First-principles data

Formula; Theory; Binding energy [meV/Å²]; Spacing [Å]; Interface dipole [eV]
Bi₂Te₃/SiH vdW heterojunction; r2SCAN+rVV10; 8.32; 2.86; 0.0231
Mo₀.₅W₀.₅S₂/MoTe₂ vdW heterojunction; r2SCAN+rVV10; 17.5; 3.65; 0.0906